hybrid DFT (HSE06) gives Ag2 Sn3 (P-3m1) a bulk modulus B of 59 GPa.

DFT (PBEsol) predicts that CsCl-type ScIr has a bulk modulus B of 184 GPa.

DFT (PBEsol) predicts that Ti2AgAu5 (Cmmm) has a bulk modulus B of 168 GPa.

vdW-DF-cx gives Al2 Ge1 Mg1 N4 (I-42m) a bulk modulus B of 167 GPa.

PET-OMat-S (machine-learned potential) predicts that Ag1 Ga1 Pt2 (P4/mmm) has a bulk modulus B of 156 GPa.

rVV10 gives Pt4 S5 Se3 (Pm) a bulk modulus B of 52 GPa.

MACE-MPA-0 (machine-learned potential) gives Cu3 Pd1 Pt2 (P4/mmm) a bulk modulus B of 158 GPa.

DFT (PBEsol) predicts that Mg2 Pb2 Sr1 (I4/mmm) has a bulk modulus B of 33 GPa.

DFT (PBEsol) predicts that Cu1 Ni1 W2 (P4/mmm) has a bulk modulus B of 264 GPa.

hybrid DFT (HSE06) gives Ir3 Nb1 Si4 (R3) a bulk modulus B of 169 GPa.

rVV10 gives TaSn3Se8 (P2/m) a bulk modulus B of 34 GPa.

DFT (PBEsol) predicts that MgY4Se7 (Cm) has a bulk modulus B of 66 GPa.